compound, system, functional, remark, binding energy against the free atom (positive if bound) [eV]
single Re adatom on α-cristobalite SiO2(101) with 4.9 single silanols per nm², unreacted with the surface, rev-vdW-DF2, the same calculation in r2SCAN+rVV10 missed its lab check; rests on an intact structure that is metastable against reacting with the surface, 0.26
adsorbed Zn monomer on graphene, unreacted with the surface, GGA-PBEsol, the same calculation in r2SCAN+rVV10 missed its lab check, 0.05
single Ag adatom on clean RuAl(110), unreacted with the surface, r2SCAN+rVV10, this method missed its lab check; the program warned about an electronic state; the slab's magnetism may be an artefact, 2.78
Bi_1 on monolayer WS2, unreacted with the surface, r2SCAN+rVV10, this method missed its lab check, 0.28
individual iron adatom on the surface of monolayer 1T-HfS2, unreacted with the surface, HSE06+D3(BJ)//r2SCAN+rVV10, the same calculation in r2SCAN+rVV10 missed its lab check, 2.63
single Au adatom on TiN(111) with 1 ML of F occupying the sites of the next N layer, unreacted with the surface, GGA-PBEsol, the same calculation in r2SCAN+rVV10 missed its lab check; the intact adatom is only metastable; an idealized termination, 0.33
single W adatom on clean Ge(100)-p(2×2) with buckled dimers, including any reaction with the surface, GGA-PBEsol, "the same calculation in r2SCAN+rVV10 missed its lab check; may include a change of the surface itself; an atom lies within the surface; it reacts with the surface, and a lower structure may well be missing", 7.65